Calculated properties

Crystal & Case & Method & Remark & Result \\
\hline
rearranged OH-bearing amorphous SiO2 surface at an adsorbed HF coverage of 5.5 nm⁻² & removal of one surface atom as SiF4(g), surface area of 1.45 nm² per cell & r2SCAN+rVV10 & not checked against measurements; a rebuilt layer, which a real surface needn't reach; an upper bound; one patch of a glass that a learned potential made & ΔE_removal at the most favorable site found, with any ligands drawn from the surface 2.74 eV \\
4H-silicon carbide & vanadium substituting for Si neighboring F substituting for C, 4H polytype, charge -1, spin 3/2, on the hexagonal site of Si and the quasi-cubic site of C, about Cs symmetry, nucleus: C with 3 Si at 1.84 Å and 1 V at 2.04 Å, 2.04 Å from the atom with the most spin & PBEsol on HSE06 geometries & - & ¹³C isotropic hyperfine parameter a_iso -8.67 MHz; axial component b of the carbon-13 hyperfine tensor (A∥ = a + 2b) -0.55 MHz; Voronoi spin population of the atom 0.006 electrons \\
monoclinic hafnia & Nb–C complex (Nb_Hf–C_O), charge +2, spin 1/2, on the O site with 3 Hf at a mean 2.08 Å, about C1 symmetry, nucleus: O with 1 Nb at 2.13 Å and 3 Hf at 2.13 to 2.33 Å, 2.76 Å from the atom with the most spin & r2SCAN on HSE06 geometries & - & ¹⁷O quadrupole coupling constant 1.19 MHz; Voronoi spin population of the atom 0.017 electrons \\
beta-silicon nitride & Ti–C complex (Ti_Si–C_Si), charge -3, spin 1/2, about C1 symmetry, nucleus: Ti with 4 N at 1.91 to 2.07 Å, part of the defect and with the most spin & r2SCAN on HSE06 geometries & transition-metal guests' couplings missed their lab check; the orbital term is left out, and may be large; in a test radical the isotropic part was over 25% off the all-electron value & ⁴⁷Ti anisotropic hyperfine coupling b (A∥ = a + 2b) 14.0 MHz \\
gas-phase dissociative ionization e⁻ + ScCl2(OSiMe3) → ScCl2⁺ + OSiMe3 + 2 e⁻ & - & ωB97M-V//ωB97X-D3(BJ) & not checked against measurements & thermochemical threshold E_th(0 K) 12.92 eV \\
wurtzite Ga0.67Sc0.33N(0001) film sandwiched between two Ag(111) electrodes under short-circuit boundary conditions & monodomain ferroelectric 8 cation layers thick, fcc Ag strained to be commensurate with it, less abundant cation ordered into zigzag chains, sharp interfaces & LDA on r2SCAN+rVV10 geometries & not checked against measurements & out-of-plane electric field E_film (negative if opposed to the polarization P) -4.0 MV/cm \\
Al/Au(111) (single adatom, 3% biaxial compression) & - & RPBE & the same calculation in r2SCAN+rVV10 missed its lab check on metal adatoms & E_ads (vs. isolated atom, negative = bound) -3.022 eV \\
germanium interstitial in amorphous SiOCN with 11% hydrogen & charge q = +1, E_F − E_VBM = E_g/2, mean of the per-cell minimum-energy sites & r2SCAN+rVV10 on r2SCAN geometries & not checked against measurements; the glass is a bond-switching model & E_sol (ref. bulk Ge) 2.61 eV; solution energy relative to a free Ge atom -1.45 eV \\
a free-standing (101) film of 8 cation layers cut from polar orthorhombic (Pca21) ZrO2 & polar axis c, at -1.5% biaxial strain, with 1 × (OH⁻ added on the positive face and H⁺ added on the negative face) per 36 Å² cell & r2SCAN on r2SCAN+rVV10 geometries & not checked against measurements; the bare film is only metastable & ΔE_rxn per pair of charges added to the faces (clean-slab reference, H2O consumed, exothermic if negative) -3.469 eV \\
amorphous ternary oxide containing indium and zinc in a mole ratio of 2 to 1 & O atom (of a hydroxyl; neighbours In at 2.13 Å (which has 5 O), Zn at 2.25 Å (4 O), In at 2.28 Å (6 O); H at 1.018 Å; 1.02 Å from the defect) at interstitial H (charge +1; as a hydroxyl; nearest metals In at 2.5 Å, In at 2.6 Å, Zn at 2.7 Å, In at 2.8 Å and Zn at 2.9 Å), 1 eV line broadening, absolute energy scale set by the measured peak of ZnO & r2SCAN with half a core hole & such values missed their lab check; a learned potential made the glass & O K-edge XANES onset energy at σ = 0.25 Mb 532.76 eV; normalized first moment of the O K-edge XAS spectrum over 528–548 eV 539.92 eV; position of the 1st of 2 absorption peaks at the O K edge 534.8 eV; position of the 2nd of 2 oxygen K-edge absorption peaks 540.8 eV \\
free-standing (001) slab of tetragonal (P42/nmc) Hf0.5Zr0.5O2 with 8 cation layers & orientation given in the axes of a 3.6 × 3.6 × 5.2 Å cell, Hf planes alternating with Zr planes, 2 H2O per surface, in-plane cell area 26 Å² & one-shot HSE06 on r2SCAN+rVV10 orbitals and geometries & not checked against measurements; it may have no barrier to the lower form; sensitive to the arrangement of H; only metastable; the k-mesh can miss a band edge & depth of the bulk conduction band minimum below the higher of the two surface vacuum levels 0.91 eV; E_ea relative to the bulk conduction-band edge (face with the lower vacuum energy) 0.08 eV \\
ALD of Mo (thermal mode, substrate Mo(111), reactant 1 Mo((CH3)3CN)2(N(CH3)2)2, reactant 2 H2O) & doses: 10 Pa for 2 s then 100 Pa for 10 s, with 5 s purges & a mean-field microkinetic model on r2SCAN+rVV10//rev-vdW-DF2 (worse than guessing on published processes) & this model missed its lab check; the model has no sink for the precursor's carbon, so any that stays limits growth; saturation is unsure, as dense layers rebuild the surface; self-limited growth, with solid MoO2 favoured & net Mo gain per ALD cycle at a substrate temperature of 300 °C 1.7 atoms/nm² \\